DFT results

- CuIn<sub>2</sub>AsS<sub>2</sub> (space group No. 119): PBEsol E<sub>f</sub> -0.4 eV per atom